Simulation summary

β-silicon carbide, Ta replacing C, 1×10²⁰ cm⁻³ defects in the +1 charge state, Ta displaced from the lattice site on relaxation, without phonon–carrier scattering | HSE06 (partly with r²SCAN force constants) + T-matrix and Boltzmann transport (remark: the same calculation in r2SCAN missed its lab check on dopants that give free carriers; the defect's scattering is probably a little low; from a small supercell, whose images affect the defect strongly) | average phonon-defect scattering rate at 2 THz due to force-constant changes only: 0.33 ns⁻¹ | average phonon-defect scattering rate at 3 THz due to force-constant changes only: 2.0 ns⁻¹ | average phonon-defect scattering rate at 4 THz due to force-constant changes only: 8.0 ns⁻¹ | average phonon-defect scattering rate at 6 THz due to force-constant changes only: 130 ns⁻¹ | average phonon-defect scattering rate at 8 THz due to force-constant changes only: 220 ns⁻¹ | average phonon-defect scattering rate at 12 THz due to force-constant changes only: 140 ns⁻¹